DFT results

At the transition-state theory on r²SCAN+rVV10 level, the reaction [C4H9S]* + Ru(cymene)(chd) → [C4H9S]Ru(cymene)* + chd (Ru(cymene)(chd) = (1,3-cyclohexadiene)(p-cymene)ruthenium) at a full inhibitor layer of butanethiol (bound by BuSH → C4H9S* + ½ H2; 5.6 per nm²), less one molecule per cell, on pristine (100) surface of TiN (in-plane cell area 1.78 nm², pressure of the gas 10 Pa) (remark: not checked against measurements; from a constrained structure, not a true saddle; its electronic state is in doubt; the reference layer relaxed to a lower form; with estimated vibrations) shows an Arrhenius activation energy for reaction from the adsorbed state (250 °C) of 4.15 eV, a log10 of the pre-exponential factor for the reaction from the adsorbed state in s⁻¹ at 250 °C of 12.6, a log10 of the rate constant from the adsorbed state in s⁻¹ at 250 °C of -27.4 and a log10 of the reaction probability per impingement at T = 250 °C of -40.8.